Simulation summary

monoclinic MnBiS2Br (C2/m, No. 12), Cd_Mn defect (next to 4 Br and 2 S), substituted fraction x = 1/6; r2SCAN meta-GGA (remark: not the ground state); theoretical largest gap near E_F: 1.405 eV; theoretical HOMO-LUMO gap: 1.405 eV
Sn3Ge5Se5Te3 (Pm); r2SCAN+rVV10; theoretical largest gap near E_F: 0.746 eV; theoretical HOMO-LUMO gap: 0.746 eV
trigonal tin mercury sulfide (SnHgS2) (P-3m1, No. 164), Pb_Sn defect, substituted fraction x = 1/9; HSE12s; theoretical largest gap near E_F: 0.544 eV; theoretical HOMO-LUMO gap: 0.000 eV
Li2YBiTe4 (P2/m), Mg substituting for Bi, 1 in 4; HSE06 hybrid DFT; theoretical largest gap near E_F: 2.017 eV; theoretical HOMO-LUMO gap: 0.000 eV
triclinic magnesium molybdenum sulfide (MgMo3S4) (P-1, No. 2); GGA-PBEsol; theoretical largest gap near E_F: 0.980 eV; theoretical HOMO-LUMO gap: 0.980 eV
monoclinic SnSi2N4 (Cc, No. 9); GW (G0W0 from r2SCAN); theoretical largest gap near E_F: 3.851 eV; theoretical HOMO-LUMO gap: 3.851 eV
tetragonal rubidium copper fluoride (Rb2CuF5) (P4/mmm, No. 123); optPBE-vdW; theoretical largest gap near E_F: 3.865 eV; theoretical HOMO-LUMO gap: 0.294 eV
trigonal WMoSe3Te (P-3m1, No. 164), Bi_Te defect, substituted fraction x = 1/8; HSE06+D3(BJ) (remark: doubtful: a hybrid seldom loses a moment, so this one has probably kept a false state from its start); theoretical largest gap near E_F: 1.024 eV; theoretical HOMO-LUMO gap: 0.000 eV; net magnetic moment of the simulation cell (spin only): 0.000 Bohr magnetons; largest on-site spin moment: 0.000 Bohr magnetons